{"formula": "Mn-doped Mo(110) (one substitutional dopant, site 2.1 Å below the surface)", "xc": "rev-vdW-DF2", "remark": "this method missed its lab check on pure metals", "substitution energy (Mn taken from a free Mn atom, Mo returned to solid Mo) [eV]": -3.45, "segregation energy (from the like site 4.4 Å deep, negative if this site is favored) [eV]": -0.06}
{"formula": "As substituting for one Mo atom at a depth of 5.0 Å in Si-terminated tetragonal MoSi2(112)", "xc": "BEEF-vdW on rescaled rev-vdW-DF2 geometries", "remark": "the same calculation in rev-vdW-DF2 missed its lab check on pure metals", "substitution energy (As taken from gaseous AsH3 minus 3/2 H2, Mo returned to solid Mo) [eV]": 4.23}
{"formula": "Br-doped Cu(110) (one substitutional dopant, site 3.7 Å below the surface)", "xc": "r2SCAN+rVV10 on rescaled rev-vdW-DF2 geometries", "remark": "the same calculation in rev-vdW-DF2 missed its lab check on pure metals", "substitution energy (Br taken from gaseous HBr minus ½ H2, Cu returned to solid Cu) [eV]": 2.58}
{"formula": "substitutional Mo on one Si site 5.1 Å below the Si-terminated PtSi(011) surface", "case": "axes b < a < c", "xc": "rev-vdW-DF2", "remark": "this method missed its lab check on pure metals", "substitution energy (Mo taken from solid Mo, Si returned to solid Si) [eV]": 3.15}
{"formula": "Ru_Rh substitutional defect 0.8 Å beneath the Si-terminated MnP-type RhSi(011) surface", "case": "axes b < a < c", "xc": "RPBE on rescaled rev-vdW-DF2 geometries", "remark": "the same calculation in rev-vdW-DF2 missed its lab check on pure metals", "substitution energy (Ru taken from solid Ru, Rh returned to solid Rh) [eV]": 0.77, "segregation energy (from the like site 3.3 Å deep, negative if this site is favored) [eV]": 0.19}
{"formula": "substitutional Hf at the Co site 0.7 Å below the Si-terminated CoSi2(111) surface", "xc": "BEEF-vdW on rescaled rev-vdW-DF2 geometries", "remark": "the same calculation in rev-vdW-DF2 missed its lab check on pure metals; the thin clean slab is slightly more stable with its upper planes slid", "substitution energy (Hf taken from solid Hf, Co returned to ferromagnetic solid Co) [eV]": 0.92}
{"formula": "one I atom filling a single Ti vacancy 1.1 Å beneath the Si/Ti-terminated (0001) facet of Ti5Si3", "xc": "r2SCAN+rVV10 on rescaled rev-vdW-DF2 geometries", "remark": "the same calculation in rev-vdW-DF2 missed its lab check on pure metals; the slab may have a lower magnetic state; metastable, as a structure with a displaced host atom lies over 1 eV lower", "substitution energy (I taken from gaseous HI minus ½ H2, Ti returned to solid Ti) [eV]": 4.86, "segregation energy (from the like site 3.8 Å deep, negative if this site is favored) [eV]": -1.10}
{"formula": "As in place of one Ir atom 0.7 Å below the stepped Ir(211) surface", "case": "As relaxes off the site", "xc": "BEEF-vdW on rescaled rev-vdW-DF2 geometries", "remark": "the same calculation in rev-vdW-DF2 missed its lab check on pure metals; metastable, as the impurity lies lower away from the site", "substitution energy (As taken from gaseous AsH3 minus 3/2 H2, Ir returned to solid Ir) [eV]": -1.07, "segregation energy (from the like site 4.6 Å deep, negative if this site is favored) [eV]": -1.86}